## CoMnP [#129]
r2SCAN+rVV10 results
magnetic moment per atom: 0.00 Bohr magnetons per atom
experiment: CoMnP (Pnma): saturation moment per atom = 1 μB (approximate)

## Cs2AuBi [Cmcm]
DFT (r2SCAN) results
magnetic moment per atom: 0.00 Bohr magnetons per atom

## CrMnRbSe2 [#119]
DFT (r2SCAN) results
magnetic moment per atom: 0.00 Bohr magnetons per atom

## CsFeGeO4 [F-43m]
r2SCAN+U+rVV10 results
magnetic moment per atom: 0.00 Bohr magnetons per atom

## B5IO9Pb2 [#34]
DFT (r2SCAN) results
magnetic moment per atom: 0.00 Bohr magnetons per atom

## Ga3Rh6Si [#31]
DFT (r2SCAN) results
magnetic moment per atom: 0.00 Bohr magnetons per atom

## BaS5Sr4 [#166]
r2SCANh results
magnetic moment per atom: 0.00 Bohr magnetons per atom

## AlGaNi6 [#123]
DFT (r2SCAN) results
magnetic moment per atom: 0.23 Bohr magnetons per atom

## Tm(OH)3 [P63/m]
optB86b-vdW results
remark: 4f moments left out
magnetic moment per atom: 0.00 Bohr magnetons per atom

## cubic Laves phase Ni2Y
DFT (r2SCAN) results
magnetic moment per atom: 0.00 Bohr magnetons per atom

## Pt5SnSi [P4/mmm]
DFT (r2SCAN) results
magnetic moment per atom: 0.00 Bohr magnetons per atom

## NaH2(BH4) [Fdd2]
hybrid DFT (HSE06) results
magnetic moment per atom: 0.00 Bohr magnetons per atom